Calculated properties

Within PBE+D3(BJ), CdSnCuO3 (P4mm) is found to have a density of 6.931 g/cm^3, an average distance from each atom to its closest neighbor of 2.097 Å, an a-axis lattice constant of 3.888 Å, a unit-cell parameter c of 10.86 Å and a mean bond length between the Cu site and its 4 nearest neighbours of 1.956 Å.
Within r²SCAN, Pt8Ge3Si (Pmm2, #25) is found to have a density of 16.01 g/cm^3, an average distance from each atom to its closest neighbor of 2.441 Å, an a-axis lattice constant of 4.323 Å, a b-axis length of 6.286 Å, a unit-cell parameter c of 6.895 Å and an average first-shell bond length around the Pt site of 2.859 Å.
Within PBE, Sr3MgSi8 (R32, #155) is found to have a density of 3.138 g/cm^3, an average distance from each atom to its closest neighbor of 2.626 Å, an a-axis lattice constant of 9.162 Å, a unit-cell parameter c of 11.18 Å and a mean bond length between the Mg site and its 8 nearest neighbours of 3.144 Å.
Mg2ZnO3 (C2/m, #12) (C2/m-type order, 44% pairs of dissimilar atoms) was studied in r²SCAN, where its density equals 4.761 g/cm^3, its average distance from each atom to its closest neighbor equals 2.098 Å, its a-axis lattice constant equals 15.51 Å, its b-axis length equals 2.989 Å, its unit-cell parameter c equals 5.168 Å and its lattice parameter β (conventional cell) equals 109.4 deg.
In4B2NSb5 (P3m1) was studied in PBEsol, where its density equals 6.576 g/cm^3, its average distance from each atom to its closest neighbor equals 2.445 Å, its a-axis lattice constant equals 3.466 Å, its unit-cell parameter c equals 26.80 Å and its average first-shell bond length around the B site equals 2.044 Å.
Within PBEsol, antiperovskite Sc3InN (biaxial ε_∥ = -3%, (001) plane) is found to have a density of 5.322 g/cm^3, an average distance from each atom to its closest neighbor of 2.339 Å, a minimum distance from In to its nearest neighbors of 3.029 Å, a first-shell In bond distance (max.) of 3.100 Å and a strain perpendicular to the (001) plane of 1.510 %.
Within PBEsol, WMo (Cmmm, #65) is found to have a density of 14.97 g/cm^3, an average distance from each atom to its closest neighbor of 2.716 Å, an a-axis lattice constant of 3.144 Å, a b-axis length of 4.456 Å, a unit-cell parameter c of 4.430 Å and a min. NN distance for W of 2.716 Å.
Within PBEsol, SrTiRu6Si4 (P6/mmm) is found to have a density of 7.561 g/cm^3, an average distance from each atom to its closest neighbor of 2.513 Å, an a-axis lattice constant of 5.454 Å, a unit-cell parameter c of 7.284 Å and a mean bond length between the Ti site and its 20 nearest neighbours of 3.261 Å.
ZrHf3Si4 (Pmm2, #25) was studied in PBE, where its density equals 8.578 g/cm^3, its average distance from each atom to its closest neighbor equals 2.717 Å, its a-axis lattice constant equals 3.902 Å, its b-axis length equals 7.551 Å, its unit-cell parameter c equals 4.856 Å and its average first-shell bond length around the Hf site equals 2.953 Å.
Cd4SSe2Te (Pmm2) was studied in PBEsol, where its density equals 5.543 g/cm^3, its average distance from each atom to its closest neighbor equals 2.627 Å, its a-axis lattice constant equals 4.343 Å, its b-axis length equals 4.344 Å, its unit-cell parameter c equals 12.19 Å and its mean bond length between the Cd site and its 4 nearest neighbours equals 2.655 Å.
Within r²SCAN, Pb2HgSeTe2 (I4mm) is found to have a density of 8.345 g/cm^3, an average distance from each atom to its closest neighbor of 3.041 Å, an a-axis lattice constant of 4.389 Å, a unit-cell parameter c of 19.61 Å and a mean bond length between the Hg site and its 6 nearest neighbours of 3.170 Å.
Within PBEsol, BAlN2 (C2, #5) is found to have a density of 3.071 g/cm^3, an average distance from each atom to its closest neighbor of 1.557 Å, an a-axis lattice constant of 8.359 Å, a b-axis length of 4.866 Å, a unit-cell parameter c of 5.932 Å and a lattice parameter β (conventional cell) of 117.8 deg.
Sr2MgReS6 (Fm-3m, #225) (I4/mmm symmetry prior to optimization) was studied in PBE, where its density equals 4.299 g/cm^3, its average distance from each atom to its closest neighbor equals 2.574 Å, its a-axis lattice constant equals 9.630 Å and its min. NN distance for Re equals 2.352 Å.
Sn2CSi (P-4m2, #115) was studied in r²SCAN, where its density equals 5.401 g/cm^3, its average distance from each atom to its closest neighbor equals 2.348 Å, its a-axis lattice constant equals 3.904 Å, its unit-cell parameter c equals 5.597 Å and its mean bond length between the C site and its 4 nearest neighbours equals 2.288 Å.
PtPd3Ge2Si2 (Amm2, #38) was studied in PBE, where its density equals 9.642 g/cm^3, its average distance from each atom to its closest neighbor equals 2.525 Å, its a-axis lattice constant equals 3.475 Å, its b-axis length equals 6.927 Å, its unit-cell parameter c equals 10.24 Å and its average first-shell bond length around the Pd site equals 2.714 Å.
Within PBE, zirconium dialuminide (Fddd, #70) is found to have a density of 4.229 g/cm^3, an average distance from each atom to its closest neighbor of 2.705 Å, an a-axis lattice constant of 5.583 Å, a b-axis length of 8.326 Å, a unit-cell parameter c of 9.812 Å and a mean bond length between the Al site and its 10 nearest neighbours of 2.962 Å. As measured, ZrAl2 (P63/mmc) has a density of 4.561 g/cm³ (X-ray density).